DFT results

Calculations on trigonal thallium mercury neptunium bromide TlHgNpBr₆ [P312] with r2SCAN+rVV10 yield an effective mass of holes in the a–b plane of 22 m_0.
With r²SCAN, we obtain for TaO(AsO4) [P4/n] an effective mass of holes in the a–b plane of 6.4 m_0 and a hole effective mass along [001] of 2.3 m_0.
Calculations on monoclinic magnesium zinc telluride MgZn₂Te₃ [Cc] with r2SCAN+rVV10 yield an effective hole mass along a direction tilted 4° from the normal to the a–b plane of 0.48 m_0, a b-axis hole effective mass of 0.71 m_0 and a hole effective mass at 4° from the a axis of 0.76 m_0.
Calculations on rhombohedral rubidium neodymium sulfide RbNdS₂ [R3̄m] with r2SCAN+rVV10 yield an effective mass of holes in the a–b plane of 0.68 m_0 and a hole effective mass along [001] of 3.8 m_0.
With r2SCAN+rVV10, we obtain for triclinic rubidium indium phosphide Rb₆InP₃ [P1] an effective mass of holes at 8° to the b-axis of 8.5 m_0, an effective hole mass along a direction tilted 9° from the normal to the b–c plane of 12 m_0 and an effective hole mass along a direction tilted 6° from the normal to the a–b plane of 19 m_0.
With r2SCAN+U+rVV10, we obtain for trigonal thallium magnesium manganese chloride TlMgMnCl₆ [P3̄] an effective mass of holes in the a–b plane of 4.8 m_0 and a hole effective mass along [001] of 3.9 m_0.
Calculations on monoclinic Ge1 Li4 O6 Tc1 [C2] with r²SCAN yield a b-axis hole effective mass of 3.4 m_0, an effective hole mass 9° away from the [101̄] direction of 8.2 m_0 and an effective hole mass 9° away from the [101] direction of 16 m_0.
Calculations on triclinic sodium lanthanum mercury fluoride Na₂LaHgF₈ [P1̄] with r²SCAN yield an effective hole mass 4° away from the [11̄0] direction of 6.0 m_0 and an effective hole mass 13° away from the [111̄] direction of 16 m_0.
Calculations on rhombohedral rubidium praseodymium zirconium sulfide Rb₃Pr₃ZrS₈ [R3̄m] with r2SCAN+rVV10 yield an effective mass of holes in the a–b plane of 0.69 m_0 and a hole effective mass along [001] of 8.6 m_0.
Calculations on monoclinic bismuth magnesium vanadium oxide Bi₂MgVO₆ [P2₁/c] with r2SCAN+U yield an effective hole mass along a direction tilted 2° from the normal to the b–c plane of 1.3 m_0, a b-axis hole effective mass of 2.1 m_0 and a m* of holes at 2° from the c-axis of 7.5 m_0.
With r2SCAN+rVV10, we obtain for rhombohedral Mo2 O11 Sb2 [R3̄m] an effective mass of holes in the a–b plane of 2.4 m_0.
Calculations on tetragonal sodium gadolinium chromium oxide NaGdCr₂O₈ [I4̄m2] with r²SCAN yield an effective mass of holes in the a–b plane of 4.3 m_0 and a hole effective mass along [001] of 10 m_0.
Calculations on tetragonal cesium silver chloride Cs₂AgCl₅ [I4mm] with r2SCAN+rVV10 yield an effective mass of holes in the a–b plane of 3.3 m_0 and a hole effective mass along [001] of 1.4 m_0.
With r²SCAN, we obtain for triclinic cesium scandium tin fluoride CsScSn₂F₈ [P1̄] a m* of holes at 3° from the c-axis of 0.97 m_0, an effective hole mass 11° away from the [110] direction of 2.7 m_0 and an effective hole mass 14° away from the [11̄0] direction of 4.4 m_0.
With r²SCAN, we obtain for monoclinic potassium actinium plutonium oxide K₂AcPuO₆ [P2₁/c] an effective hole mass 14° away from the [101̄] direction of 1.8 m_0, an effective hole mass 21° away from the [101] direction of 1.9 m_0 and a b-axis hole effective mass of 2.1 m_0.
With r2SCAN+rVV10, we obtain for monoclinic Cl4 Cs2 F2 Hf1 [C2/m] a b-axis hole effective mass of 1.2 m_0, an effective hole mass 4° away from the [101̄] direction of 8.3 m_0 and an effective hole mass along a direction tilted 28° from the normal to the a–b plane of 30 m_0.
With r²SCAN, we obtain for orthorhombic potassium aluminate (KAlO₂) [Pbca] a b-axis hole effective mass of 4.3 m_0, a hole effective mass along [001] of 6.6 m_0 and an a-axis hole effective mass of 12 m_0.
Calculations on orthorhombic F4 O1 Te1 Tl2 [Cmcm] with r2SCAN+rVV10 yield a hole effective mass along [001] of 0.85 m_0, an a-axis hole effective mass of 1.6 m_0 and a b-axis hole effective mass of 24 m_0.
Calculations on triclinic magnesium iron fluoride MgFeF₆ [P1̄] with r2SCAN+U yield an effective hole mass 7° away from the [11̄1] direction of 9.9 m_0 and an effective hole mass 11° away from the [101̄] direction of 35 m_0.
With r²SCAN, we obtain for tetragonal C2 Cl1 N2 Ni1 Rb1 [I4/mmm] an effective mass of holes in the a–b plane of 11 m_0 and a hole effective mass along [001] of 0.73 m_0.
Calculations on orthorhombic cesium iron titanium sulfide Cs₂FeTiS₄ [Fddd] with r2SCAN+rVV10 yield an a-axis hole effective mass of 1.7 m_0 and a b-axis hole effective mass of 49 m_0.
Calculations on beta-gallium oxide with r²SCAN yield a m* of holes at 19° from the c-axis of 2.4 m_0, an effective hole mass along a direction tilted 19° from the normal to the b–c plane of 3.6 m_0 and a b-axis hole effective mass of 6.3 m_0.
Calculations on rhombohedral lanthanum rhodium fluoride LaRhF₆ [R3̄] with r²SCAN yield an effective mass of holes in the a–b plane of 30 m_0 and a hole effective mass along [001] of 14 m_0.
Calculations on Na4Nd3TmS8 [R-3m] with r²SCAN yield an effective mass of holes in the a–b plane of 1.5 m_0 and a hole effective mass along [001] of 1.2 m_0.
Calculations on orthorhombic Na4 Se4 Si1 [Pnma] with r2SCAN+rVV10 yield an a-axis hole effective mass of 1.6 m_0, a b-axis hole effective mass of 2.0 m_0 and a hole effective mass along [001] of 4.1 m_0.
Calculations on Sr6Bi2SbN [P21/c] with r2SCAN+rVV10 yield a hole effective mass perpendicular to the ab plane of 1.1 m_0, a b-axis hole effective mass of 2.2 m_0 and an a-axis hole effective mass of 3.2 m_0.
Calculations on rhombohedral magnesium triflate (MgC₂S₂O₆F₆) [R3̄] with r2SCAN+rVV10 yield an effective mass of holes in the a–b plane of 9.3 m_0.
With r2SCAN+U, we obtain for rhombohedral Cr3 Mg1 O24 S6 [R3] an effective mass of holes in the a–b plane of 11 m_0 and a hole effective mass along [001] of 17 m_0.
Calculations on Cs3TiTe3 [C2/m] with r2SCAN+rVV10 yield an effective hole mass along a direction tilted 3° from the normal to the b–c plane of 18 m_0 and a m* of holes at 3° from the c-axis of 36 m_0.
Calculations on trigonal lanthanum cobalt aluminum oxide La₃CoAl₂O₉ [P3̄m1] with r2SCAN+U yield an effective mass of holes in the a–b plane of 5.4 m_0 and a hole effective mass along [001] of 4.5 m_0.
With r2SCAN+U, we obtain for orthorhombic F1 O3 Ti2 [Pnnm] a hole effective mass along [001] of 0.60 m_0, a b-axis hole effective mass of 21 m_0 and an a-axis hole effective mass of 43 m_0.
Calculations on Tl2RuBrCl5 [Fmm2] with r2SCAN+rVV10 yield a b-axis hole effective mass of 3.5 m_0, a hole effective mass along [001] of 4.2 m_0 and an a-axis hole effective mass of 14 m_0.